- amorphous InGaZnO4 (cooled at 270 K/ps), In atom (bonded to 5 O; to 6 O without the defect; 2.66 Å from the defect) at an O vacancy holding one H (charge -1; as H on metal; the missing O was bonded to 2 In, 1 Ga and 1 Zn; nearest metals In at 1.9 Å, Ga at 1.9 Å, Zn at 2.0 Å, In at 2.7 Å and Ga at 3.6 Å): DFT (r2SCAN) (remark: such values missed their lab check, which had only other elements; a learned potential made the glass; it may ionize in a larger cell; metals trap two of the electrons, and in HSE06 such forms are almost never as stable as charge +1) ¹¹⁵In quadrupole coupling C_Q (eQV_zz/h) -143 MHz, EFG asymmetry parameter η 0.71